DFT results

[r2SCAN meta-GGA] Ga2Hf2W (100) surface (space group No. 127), 6.9 Å film: surface energy σ = 2.50 J/m2
[DFT (PBEsol)] CSi (010) surface (space group No. 8), 7.4 Å film: surface energy σ = 1.28 J/m2; vs experiment: CSi (hexagonal, P63mc): mean surface energy 3 J/m²
[r²SCAN+rVV10] Ta2Nb2CrN5 (space group I4mm), (110) surface, 8.6 Å film (remark: not the ground state; doubtful: it includes the strain energy of another functional's geometry): surface energy σ = 1.77 J/m2
[r²SCAN+D3(BJ)] In2IrO6 (001) surface (space group No. 58), 13.1 Å film: surface energy σ = 1.69 J/m2